rev-vdW-DF2 predicts that the reaction Ir(acac)* → Ir* + acac* on Ir(211) (acac: acetylacetonate) (remark: this method puts whole depositions too far uphill) has a Δ$_r$E for separately adsorbed species of -0.15 eV.
HSE06-D3(BJ)//r2SCAN+rVV10 gives the reaction N-H* + MoO2Cl2 → N-MoO2Cl* + HCl at a full inhibitor layer of trichloro(propyl)silane (bound by Si(nPr)Cl3 + H* → SiC3H7Cl2* + HCl; 2.6 per nm²), less one molecule per cell, on a-Si$_3$N$_4$ with an areal density of 4.3 per nm² for NH$_2$ and 4.3 per nm² for NH (simulation cell cross-section 1.16 nm²) (remark: not checked against measurements; its edge-sharing tetrahedra may be unusually reactive; one patch of a glass that a learned potential made; the slab has a lower form) a ΔE$_{rxn}$ (separated reactants → separated products) of -0.06 eV.
rev-vdW-DF2 gives the reaction CH3CH* → CH2CH* + H* on Rh(111) (remark: not checked against measurements) a Δ$_r$E for separately adsorbed species of -0.08 eV.
RPBE//r2SCAN+rVV10 gives the etch step (*Si)3SiF + H(g) → (*Si)2SiHF + *Si• (H• breaking the Si-Si back bond) on Si(111) covered by 1 ML F (one per top Si atom) (1.15 nm^2 surface supercell) (remark: not checked against measurements; its electronic state is in doubt) a ΔE$_{rxn}$ (separated reactants → product) of -0.78 eV.
optB88-vdW//r2SCAN+rVV10 predicts that the reaction O-H* + Ru(EtCp)(NC4H4) → O-Ru(EtCp)* + pyrrole (Ru(EtCp)(NC4H4) = (ethylcyclopentadienyl)(pyrrolyl)ruthenium) on amorphous Al2O3 with 7.2 OH per nm² (1.11 nm² cell) (remark: not checked against measurements; one patch of a glass that a learned potential made; the slab has a lower form) has a final-state energy with products adsorbed, relative to reactants at infinite separation of -0.66 eV, a ΔE$_{rxn}$ (separated reactants → separated products) of -0.46 eV and a by-product desorption energy of 0.20 eV.
r2SCAN+rVV10//rev-vdW-DF2 predicts that the reaction SiHF* → SiF* + H* on Mo(110) (remark: not checked against measurements) has a Δ$_r$E for separately adsorbed species of -0.48 eV.
rev-vdW-DF2 on r2SCAN+rVV10 geometries gives the reaction Si-H + HF → Si-F + H2 of one molecule with one Si-H bond in hydrogenated amorphous silicon carbonitride (a-SiCN:H, 21 at.% H, Si$_{46}$N$_{32}$C$_{26}$H$_{28}$ cell) (at one 1.49 Å bond picked as typical, with the attacked Si bonded to H at 1.49, N at 1.81, C at 1.94 and C at 2.13 Å, and the leaving H to 1 Si) (remark: the same calculation in r2SCAN+rVV10 missed its lab check on reaction energies; the glass is a bond-switching model; this glass's gap and easiest reactions may be those of defects) an E(reacted glass) + E(gas-phase by-product) − E(pristine glass) − E(gas-phase reactant) of -1.41 eV.
rev-vdW-DF2 predicts that the reaction SiHI2* → SiI2* + H* on Si-terminated Mo3Si(110) (remark: not checked against measurements) has a Δ$_r$E for separately adsorbed species of 0.18 eV.
PBE0-D3(BJ) on r2SCAN+rVV10 geometries gives the reaction Ta-N + H2O → Ta-OH + H-N of one molecule with one Ta-N bond in glassy Ta$_3$N$_5$ (attack on the Ta of one TaN6 unit, at a 1.93 Å bond selected for a low-lying TS and product, leaving N shared by 2 Ta at an angle of 145°) (remark: the same calculation in r2SCAN+rVV10 missed its lab check on reaction energies; a learned potential made the glass; other bonds change too; the search is unsure in glasses with a metal; the attacked bond doesn't fully break) a Δ$_r$E relative to the infinitely separated molecule and glass, negative if exoergic of -1.50 eV.
r2SCAN+rVV10//rev-vdW-DF2 gives I loss from Ta(NH$_2$)I$_2$* to give Ta(NH$_2$)I* and I* on the N-terminated (10-11) facet of epsilon-TaN (remark: this method puts whole depositions too far uphill) a Δ$_r$E for separately adsorbed species of -0.60 eV.
optB88-vdW//rev-vdW-DF2 gives the reaction Ni(EtCp)* + H* → Ni* + EtCpH* on Ni(111) (EtCpH: 1-ethylcyclopentadiene) (remark: this method puts whole depositions too far uphill) a Δ$_r$E for separately adsorbed species of 0.93 eV.
rev-vdW-DF2 gives Cl loss from adsorbed cyclo[CH(SiCl$_3$)CHCHCHCH] to give adsorbed cyclo[CH(SiCl$_2$)CHCHCHCH] and adsorbed Cl on Sc/Si-terminated ScSi(010) (axes ordered c < a < b) (remark: not checked against measurements; the program warned about an electronic state) a Δ$_r$E for separately adsorbed species of -2.35 eV.